DFT results

PBEsol on r2SCAN+rVV10 geometries gives a free-standing (111) slab of monoclinic (P21/c) ZrO2 with 6 cation layers (clean surfaces, 1 Sr substituting for Zr and 1 O vacancy per 49 Å² cell, dopants in the central layers) (remark: not checked against measurements) a ΔE_sol (host + rock-salt SrO → doped host + monoclinic ZrO2) of 1.238 eV per Sr and a doping-induced change in vacuum-level offset (absolute value) of 0.28 eV. r2SCAN with a full core hole predicts that an O atom (neighbours Zn at 1.88 Å (which has 4 O), Ga at 1.89 Å (5 O), Zn at 1.99 Å (4 O), Ga at 2.15 Å (5 O)) in amorphous In-Ga-Zn oxide (In:Ga:Zn = 1:4:1) (defect-free, quenched sample 7, 1 eV broadening, energy scale calibrated to ZnO's measured peak) (remark: not checked against measurements; a learned potential made the glass) has a X-ray absorption cross-section σ at O K-edge peak 1 of 3 of 0.91 Mb, a σ_abs at O K-edge peak 2 of 3 of 1.07 Mb and an O K-edge XANES peak cross-section (peak 3 of 3) of 0.54 Mb.